Formula, Space group, System, Theory, Result
CePt4In, "F-43m, cubic", -, r²SCAN+SOC, density of states N(E) averaged over approximately EF ± 0.2 eV 0.835 states/eV per atom
Sr3Zn4Si2, "C2/m, monoclinic", -, hybrid DFT (HSE06), density of states N(E) averaged over approximately EF ± 0.2 eV 0.352 states/eV per atom
NbSn2S6, "C2/m, monoclinic", +1.5% axial strain in the [001] direction, r²SCAN+D3(BJ), density of states N(E) averaged over approximately EF ± 0.2 eV 0.199 states/eV per atom; energy relative to the unstrained structure 0.416 meV/atom; uniaxial tensile stress (negative in compression) 0.489 GPa
W2CoAl3, "R-3m, rhombohedral", -, LAK, density of states N(E) averaged over approximately EF ± 0.2 eV 0.274 states/eV per atom